DFT results

Crystal	Case	Functional	Remark	F 1s core-level binding energy (CLBE, from the surface's pre-adsorption vacuum level, aligned to one measured peak) [eV]
a-HfO₂ (6.7 F/nm²)	surface F atom (bonded to Hf, and to Ta of the adsorbate; 2.0 Å below the adsorbate-free surface's top heavy atom) beside intact adsorbed TaCl5, 0.84 nm⁻² coverage	PBEsol ΔSCF on r²SCAN+rVV10 geometries	its lab check passed, but had no case like this; one small patch, and a learned potential made the glass; the surface is metastable, as it has a lower form	691.83